Simulation summary

Q: What does rVV10 give for Ne (Im-3m) (+3% biaxial strain in the (001) plane) (remark: doubtful: two programs disagree under rVV10)?
A: The volume is 17.0 Å³/atom.

Task: estimate the MACE-MPA-0 (machine-learned potential) result for orthorhombic Sn2CdS3 (Cmmm) (ordered Cmmm structure).
Answer: volume 23.7 Å³/atom